Simulation summary

Within r2SCAN, AcC2 (I4/mmm, tetragonal) is found to have an occupation n_6d per Ac atom of 1.7, an Ac 6d-band center vs. EF (occupied states) of -3.84 eV, an occupation n_5f per Ac atom of 0.3, an Ac 5f-band center vs. EF (occupied states) of -3.84 eV, an occupation n_2p per C atom of 3.0 and a C 2p-band center vs. EF (occupied states) of -4.64 eV.

Ca2YMgS4 (P2/m) was studied in r2SCAN, where its occupation n_4d per Y atom equals 2.1, its occupation n_3p per S atom equals 5.2 and its S 3p-band center vs. EF (occupied states) equals -5.09 eV.